Calculated properties

At the HSE06 hybrid DFT level, the HfZr2Ru3 (10-10) surface (P-3m1, no. 164) (11.8 Å film) shows a calculated band gap E_g of 0.00 eV.
At the DFT (PBEsol) level, a neutral Ti vacancy (5-fold site) in BaTi4O6 (P4/mmm) (33-atom cell) shows a DOS within ~0.4 eV of E_F of 0.374 states/eV per atom.
At the DFT (PBEsol) level, the MnPtGe (11-20) surface (P-6m2, no. 187) (4.2 Å film) shows a vacuum work function of 4.70 eV.
According to HSE06 hybrid DFT, Mg2CdZnTe4 (Cm) (remark: doubtful: it includes the strain energy of another functional's geometry) has a formation energy of -0.80 eV/atom.
At the HSE06 hybrid DFT level, S substituting for Br in Sr3AsClBr2 (P4/mmm) (1 in 8) (remark: doubtful: it includes the strain energy of another functional's geometry) shows a ΔE_sub of 1.87 eV.
According to DFT (PBEsol), Hf5AlPb2 (I4/mcm, no. 140) has a lowest zone-centre optic mode frequency (negative when imaginary) of 46.00 cm⁻¹.
At the MACE-MPA-0 (machine-learned potential) level, TiRuO4 (P21/c) shows a K_0 of 219 GPa.
At the TM level, the Au3Cu2 (001) surface (Immm, no. 71) (22.5 Å film) shows a DOS within ~0.2 eV of E_F of 0.295 states/eV per atom.
According to HSE06 hybrid DFT, the WCo5Al4 (110) surface (P4/mmm, no. 123) (5.9 Å film) has a DOS within ~0.2 eV of E_F of 0.392 states/eV per atom.
At the DFT (PBEsol) level, TiCrP (P-62m, no. 189) shows a K_0 of 222 GPa.
At the HSE06+D3 level, a 2D slab of In4Ga2Te3Se3 (Cm, no. 8) (1 layer) (remark: doubtful) shows an electron affinity (EA) of 3.89 eV.
According to DFT (PBEsol), the NiCu5Al6 (010) surface (Cmmm, no. 65) (18.5 Å film) has a DOS within ~0.2 eV of E_F of 0.232 states/eV per atom.
According to HSE06 hybrid DFT, Ba3SrTa2O9 (P-3m1, no. 164) has a calculated max. energy gap near E_F of 4.939 eV and a calculated HOMO-LUMO energy gap ΔE_HL of 4.939 eV.
According to DFT-LDA, a 2D slab of AsSe2 (C2/m, no. 12) (3 layers) has an electron affinity (EA) of 4.39 eV.
At the r2SCAN meta-GGA level, a Mg atom occupying a Zn lattice site in CaZn2GaAl (I-4m2, no. 119) (1 in 10) shows a ΔE_sub of 0.90 eV.
According to r2SCAN meta-GGA, a neutral Ba interstitial in Ba3MgTaNbO9 (P3m1, no. 156) (30-atom cell, from the pure elements) has an energy of formation of 8.43 eV.